Calculated properties

- corundum (Al$_2$O$_3$), O monovacancy neighboring C replacing Al (V$_\text{O}$–C$_\text{Al}$), total magnetic moment 1 μB for q = -2 and 0 μB for q = -3, metastable configuration at q = -2: HISS (remark: it has rearranged away from the named sites; the same atoms are lower as another defect; one charge is never the lowest (negative U); a lower electronic state was found) mass-weighted atomic displacement between the relaxed -2 and -3 charge states 7.59 amu^½ Å, maximum atomic displacement between charge states -2 and -3 1.07 Å
- Si, Sb on a lattice site neighboring Pt on a lattice site (Sb$_\text{Si}$–Pt$_\text{Si}$), μ$_{tot}$(q = +1) = 0 μB, μ$_{tot}$(q = 0) = 1 μB: HISS mass-weighted atomic displacement between the relaxed +1 and 0 charge states 2.04 amu^½ Å, maximum atomic displacement between charge states +1 and 0 0.12 Å
- AlN, N monovacancy neighboring an Al monovacancy (V$_\text{N}$–V$_\text{Al}$), μ$_{tot}$(q = 0) = 0 μB, μ$_{tot}$(q = -1) = 1 μB: HISS mass-weighted atomic displacement between the relaxed 0 and -1 charge states 3.14 amu^½ Å, maximum atomic displacement between charge states 0 and -1 0.42 Å
- ordered Hf$_{0.5}$Zr$_{0.5}$O$_2$ (space group Pc, No. 7), C replacing O (C$_\text{O}$), O site, CN = 1 Hf + 2 Zr, ⟨d⟩ = 2.11 Å, M = 1 μB (q = +1) and 0 μB (q = 0), metastable geometry for q = +1: HSE (remark: one charge is never the lowest (negative U)) mass-weighted atomic displacement between the relaxed +1 and 0 charge states 2.63 amu^½ Å, maximum atomic displacement between charge states +1 and 0 0.14 Å
- m-HfO$_2$, Hf monovacancy neighboring W replacing Hf (V$_\text{Hf}$–W$_\text{Hf}$), μ$_{tot}$(q = -2) = 0 μB, μ$_{tot}$(q = -3) = 1 μB: HISS mass-weighted atomic displacement between the relaxed -2 and -3 charge states 1.87 amu^½ Å, maximum atomic displacement between charge states -2 and -3 0.16 Å